Task: estimate the rev-vdW-DF2 result for the elementary step N2H4* + Cl* ⟶ NH2NH* + HCl* on Cl-precovered Ir(111) at 7.8 Cl per nm² (supercell area of 1.03 nm²) (remark: the barrier may be too high, as the path starts above the reactants' lowest state; the layer rearranges into a higher form than its reference, and a lower one may exist; the search may have missed a lower arrangement of the layer).
Answer: transition-state N–H bond length for the bond being broken 1.38 angstrom, TS H···Cl distance (bond formation) 1.49 angstrom, magnitude of the imaginary frequency at the transition state in the rigid-slab approximation 536 cm⁻¹, net atomic Bader charges summed over the adsorbate in the transition state -0.12 e and ZPE correction to the forward barrier -0.19 eV

Q: What does rev-vdW-DF2 give for the reaction NH* → H* + N* on Al/Cu-terminated θ-CuAl2(101)?
A: The transition-state N–H bond length for the bond being broken is 1.63 angstrom, the magnitude of the imaginary frequency at the transition state in the rigid-slab approximation is 1077 cm⁻¹, the net atomic Bader charges summed over the adsorbate in the transition state is -2.30 e and the ZPE correction to the forward barrier is -0.20 eV.

Q: What does rev-vdW-DF2 give for surface decomposition of CH3NH* to CH3N* + H* on the Al termination of Ni2Al3(10-11)?
A: The transition-state N–H bond length for the bond being broken is 1.51 angstrom, the magnitude of the imaginary frequency at the transition state in the rigid-slab approximation is 1255 cm⁻¹, the net atomic Bader charges summed over the adsorbate in the transition state is -1.91 e and the ZPE correction to the forward barrier is -0.23 eV.